{"compound": "RhPt", "space_group": "P4/mmm", "method": "r²SCAN", "remark": "metallic, and in good metals electrons carry most of the heat", "Wiedemann–Franz electronic thermal conductivity at 300 K [W/m·K]": 100, "B/G ratio": 2.42, "longitudinal elastic wave velocity (vl) [km s⁻¹]": 5.03, "transverse sound velocity [km s⁻¹]": 2.60, "Debye velocity [km s⁻¹]": 2.91, "Debye temperature [K]": 355, "κ_min [W/m·K]": 0.96}
{"compound": "CaLaCuSi₃", "space_group": "Fmmm", "method": "r²SCAN", "remark": "metallic, and in good metals electrons carry most of the heat", "Wiedemann–Franz electronic thermal conductivity at 300 K [W/m·K]": 16, "B/G ratio": 1.37, "longitudinal elastic wave velocity (vl) [km s⁻¹]": 6.16, "transverse sound velocity [km s⁻¹]": 3.74, "Debye velocity [km s⁻¹]": 4.14, "Debye temperature [K]": 447, "κ_min [W/m·K]": 1.0}
{"compound": "Sc₃Rh₄In", "space_group": "R3̄m", "method": "r²SCAN", "remark": "metallic, and in good metals electrons carry most of the heat", "Wiedemann–Franz electronic thermal conductivity at 300 K [W/m·K]": 40, "B/G ratio": 2.26, "longitudinal elastic wave velocity (vl) [km s⁻¹]": 5.47, "transverse sound velocity [km s⁻¹]": 2.88, "Debye velocity [km s⁻¹]": 3.22, "Debye temperature [K]": 377, "κ_min [W/m·K]": 0.97}
{"compound": "YMgRh₄", "space_group": "F4̄3m", "method": "r²SCAN", "remark": "metallic, and in good metals electrons carry most of the heat", "Wiedemann–Franz electronic thermal conductivity at 300 K [W/m·K]": 24, "B/G ratio": 2.54, "longitudinal elastic wave velocity (vl) [km s⁻¹]": 5.42, "transverse sound velocity [km s⁻¹]": 2.76, "Debye velocity [km s⁻¹]": 3.09, "Debye temperature [K]": 359, "κ_min [W/m·K]": 0.93}
{"compound": "Cu₄InSn", "space_group": "F4̄3m", "method": "r²SCAN", "remark": "metallic, and in good metals electrons carry most of the heat", "Wiedemann–Franz electronic thermal conductivity at 300 K [W/m·K]": 82, "B/G ratio": 2.73, "longitudinal elastic wave velocity (vl) [km s⁻¹]": 4.31, "transverse sound velocity [km s⁻¹]": 2.14, "Debye velocity [km s⁻¹]": 2.40, "Debye temperature [K]": 290, "κ_min [W/m·K]": 0.79}
{"compound": "Y₂ZnAl", "space_group": "P4/mmm", "method": "r²SCAN", "remark": "metallic, and in good metals electrons carry most of the heat", "Wiedemann–Franz electronic thermal conductivity at 300 K [W/m·K]": 22, "B/G ratio": 1.52, "longitudinal elastic wave velocity (vl) [km s⁻¹]": 5.06, "transverse sound velocity [km s⁻¹]": 3.00, "Debye velocity [km s⁻¹]": 3.32, "Debye temperature [K]": 347, "κ_min [W/m·K]": 0.76}
{"compound": "dinickel germanide (Ni₂Ge)", "space_group": "P6̄2m", "method": "r²SCAN", "remark": "metallic, and in good metals electrons carry most of the heat", "Wiedemann–Franz electronic thermal conductivity at 300 K [W/m·K]": 43, "B/G ratio": 3.16, "longitudinal elastic wave velocity (vl) [km s⁻¹]": 5.35, "transverse sound velocity [km s⁻¹]": 2.53, "Debye velocity [km s⁻¹]": 2.84, "Debye temperature [K]": 373, "κ_min [W/m·K]": 1.1}
{"compound": "MnFe3Al2", "space_group": "Cmmm", "method": "r²SCAN", "remark": "metallic, and in good metals electrons carry most of the heat", "electronic thermal conductivity at 300 K from the Wiedemann–Franz law (PBEsol) [W/m·K]": 26, "B/G ratio": 1.94, "longitudinal elastic wave velocity (vl) [km s⁻¹]": 6.03, "transverse sound velocity [km s⁻¹]": 3.33, "Debye velocity [km s⁻¹]": 3.71, "Debye temperature [K]": 474, "κ_min [W/m·K]": 1.3}